DFT results

Formula  Case  Functional  Remark  Maximum force holding the departing fragment back [eV/Å]  Height gained by the departing fragment at the maximum pull-back force [angstrom]
a-InGaZnO₄ with OH (reconstructed)  recoil ejection of Ga(OH) from the surface, single-trajectory MD, 16.61 eV recoil of the whole Ga(OH) group along the outward surface normal, 3 Ga-O bonds to the surface, Ga 2.48 Å below the highest atom, 1.16 nm² cell, 0 K, departing fragment including ligands taken along by the kicked atoms and excluding any that broke off  r²SCAN molecular dynamics  may be off, as the trajectory didn't conserve energy well; a learned potential made the glass  5.42  1.26